DFT results

AgHg2AlSe4 [I-42m, tetragonal] by mBJ -> mean electron effective mass 0.13 m_e
KMgAgTe2 [I-4m2] by LDA -> mean electron effective mass 0.15 m_e
Al5PAs3Sb [Imm2, orthorhombic] by SCAN+rVV10 (remark: doubtful) -> mean electron effective mass 0.35 m_e
Y2ScInN4 [R3m, rhombohedral] by PBEsol -> mean electron effective mass 0.36 m_e
Cs3Au2Cl [Immm] by PBEsol -> mean electron effective mass 0.52 m_e
NaAgF2 [P63/mmc, hexagonal] by r2SCAN -> mean electron effective mass 0.58 m_e
Rb2YScS4 [P2/m, monoclinic] by r2SCAN (remark: doubtful) -> mean electron effective mass 0.68 m_e
Pb2AlTaO6 [P4/mmm, tetragonal] by HLE17 (remark: doubtful) -> mean electron effective mass 0.48 m_e